r2SCAN+rVV10 gives C18H24I2 (#2) a carbon 2p occupation number per atom of 3.1, a hydrogen 1s occupation number per atom of 0.7, an occupied H 1s band centre relative to the VBM of -4.80 eV, an iodine 5p occupation number per atom of 5.1 and an occupied I 5p band centre relative to the VBM of -0.90 eV.

r2SCAN+U predicts that KCuCrF6 (#14) has a total magnetic moment per atom of 0.00 μB/atom.

r2SCAN shifted to the HSE06 gap predicts that rubidium arsenate (#62) has a direct absorption onset at α = 1 μm⁻¹ of 5.95 eV, a calculated blueshift of the absorption onset from the bandgap of 0.73 eV, a direct absorption onset at α = 10 μm⁻¹ of 6.47 eV, a linear absorption coefficient (direct transitions, 589 nm) of 0.00 per μm and an ideal solar cell efficiency for a 0.5 μm thick absorber with direct absorption only of 0.0 %.

r2SCAN predicts that MgRh3Sn2 (Cmmm) has a total DOS at the Fermi energy calculated with SOC of 0.30 per eV per atom.

r2SCAN+rVV10 gives RbAuPuTe3 (#63) a mean Bader effective charge Q_B of Rb of 0.79 e, a mean Bader effective charge Q_B of Au of -0.40 e, a mean Bader effective charge Q_B of Pu of 1.60 e and a mean Bader effective charge Q_B of Te of -0.66 e.

r2SCAN+U predicts that BiZnFeO5 (P21/c) has a main component V_zz of the EFG tensor at Bi of -14.3 ×10²¹ V/m², a η of the EFG at Bi of 0.40, a magnitude of the Bi quadrupole coupling constant of 146 MHz, a Bi NQR frequency ν_NQR (highest line) of 24.1 MHz, a main component V_zz of the EFG tensor at Zn of 6.20 ×10²¹ V/m² and a η of the EFG at Zn of 0.16.

r2SCAN shifted to the HSE06 gap gives Li7MnN4 (P42/nmc) a static index of refraction (electronic only) of 2.28, a high-frequency dielectric constant of 5.20, a refractive index at 589 nm of 2.46, a Δn(λ → ∞) of 0.084, a Δn at 589 nm of 0.154 and a direct absorption onset at α = 1 μm⁻¹ of 2.62 eV.

HSE06 gives CaGe2S4 (#62) a calculated minimum vertical gap between the valence and conduction bands of 2.50 eV and a calculated E_gap with SO coupling of 2.21 eV.

r2SCAN predicts that Fr2SrTa2O7 (#139) has a ΔH_f of -2.92 eV/atom.

r2SCAN+rVV10 gives C2H5Li2NO6S (Pna21) an energy above the convex hull of 57 meV per atom, a crystal binding energy relative to isolated atoms of 4.49 eV/atom and a ρ of 2.03 g/cm³.

r2SCAN shifted to the HSE06 gap predicts that CaTbCuSe2S (#63) (remark: 4f levels left out) has a calculated blueshift of the absorption onset from the bandgap of 0.72 eV, a direct absorption onset at α = 10 μm⁻¹ of 3.48 eV, a linear absorption coefficient (direct transitions, 589 nm) of 0.00 per μm and an ideal solar cell efficiency for a 0.5 μm thick absorber with direct absorption only of 9.6 %.

r2SCAN predicts that Ti2IrZn (#123) has a N(E_F) of 0.73 per eV per atom.

r2SCAN gives MoFeB (#51) a cell volume per atom of 10.5 Å³/atom.

HSE06 predicts that C5H5ClN2 (#14) has a calculated minimum vertical gap between the valence and conduction bands of 3.85 eV and a calculated E_gap with SO coupling of 3.82 eV.

r2SCAN gives Sc2ZrZnC (P4/mmm) a main component V_zz of the EFG tensor at Sc of -10.2 ×10²¹ V/m², a η of the EFG at Sc of 0.16, a magnitude of the Sc quadrupole coupling constant of 54.1 MHz, a Sc NQR frequency ν_NQR (highest line) of 11.6 MHz, a main component V_zz of the EFG tensor at Zr of -24.2 ×10²¹ V/m² and a η of the EFG at Zr of 0.00.

r2SCAN gives Y11Pt4Zn9 (#65) a total DOS at the Fermi energy calculated with SOC of 0.66 per eV per atom and an atomization energy per atom with SOC of 3.96 eV/atom.